Within SevenNet-0 (machine-learned potential), Ba2AlTaO6 (P4/mmm) is found to have an enthalpy of formation of -2.99 eV/atom.